Calculated properties

formula & system & theory & remark & result \\
\hline
180° domain wall on (010) in polar orthorhombic (Pca21) HfO$_2$ & tetragonal mode not reversed, polar layers unshifted, strain ⊥ P: +3% along a, 0% along b & r²SCAN+rVV10 & not checked against measurements & domain wall formation energy per unit area 343 mJ/m²; change in polarization across the wall, with oxygen staying in its cation tetrahedron 94.1 μC/cm²; interfacial expansion normal to the DW 11 pm \\
180° domain wall on (100) in polar orthorhombic (Pca21) ZrO$_2$ & with the tetragonal pattern kept and the polar layers in register & HSE06 on r²SCAN+rVV10 geometries & not checked against measurements & domain wall formation energy per unit area 166.1 mJ/m²; DW motion barrier, whole wall one step, O crossing the cation plane 868.4 mJ/m² \\
w-GaP with a 180° domain wall on (10-10) & IDB* wall with zigzag geometry & LDA on r²SCAN+rVV10 geometries & not checked against measurements & domain wall formation energy per unit area 255.7 mJ/m²; Peierls energy barrier for one-step translation of the whole domain wall 524.0 mJ/m² \\
180° domain wall on (010) in polar orthorhombic (Pca21) Hf$_{0.750}$Ti$_{0.250}$O$_2$ & continuous tetragonal order, polar layers lined up across the wall, single disorder realization, 216 sites & PBEsol on r²SCAN+rVV10 geometries & not checked against measurements & domain wall formation energy per unit area 359 mJ/m²; mean barrier for the wall to move one step, held flat (with oxygen staying in its cation tetrahedron) 201 mJ/m² \\
w-BeO with a 180° domain wall on (21-30) & an IDB* broken by a kink at every 2.5 cells, which steps forward by shifting these kinks along, with both directions across the polar axis strained by +2% & r²SCAN & not checked against measurements & domain wall formation energy per unit area 221.7 mJ/m²; Peierls energy barrier for one-step translation of the whole domain wall 175.1 mJ/m²; ΔP (across the wall) 237.2 μC/cm² \\
w-ZnO with a 180° domain wall on (11-20) & armchair IDB, -2% biaxial strain in the c-plane & LDA on r²SCAN+rVV10 geometries & not checked against measurements & domain wall formation energy per unit area 248.4 mJ/m²; Peierls energy barrier for one-step translation of the whole domain wall 191.4 mJ/m² \\
180° domain wall on (010) in polar orthorhombic (Pca21) Hf$_{0.250}$Zr$_{0.750}$O$_2$ & continuous tetragonal order, polar layers lined up across the wall, single disorder realization, 216 sites & HSE06 on r²SCAN+rVV10 geometries & not checked against measurements & domain wall formation energy per unit area 278 mJ/m²; mean barrier for the wall to move one step, held flat (with oxygen staying in its cation tetrahedron) 28 mJ/m² \\
180-degree domain wall lying in the (100) plane of tetragonal BaTiO$_3$ & out-of-plane-polarized, biaxial in-plane strain ε$_∥$ = -3% & LDA on r²SCAN+rVV10 geometries & not checked against measurements & domain wall formation energy per unit area 36.7 mJ/m² \\